Computed values

[the study of doping limits (r2SCAN, against HSE06's band edges)] K2SrCu2Ge2Se6 (space group C2, no. 5): p-type doping limit above the valence-band top = 0.78 eV, n-type doping limit below the conduction-band bottom = 1.06 eV, lower doping limit = 0.78 eV
[the study of doping limits (r2SCAN, against HSE06's band edges)] AgZn6AlTe2S6 (space group Cm, no. 8): p-type doping limit above the valence-band top = 1.01 eV, n-type doping limit below the conduction-band bottom = 1.14 eV, lower doping limit = 1.01 eV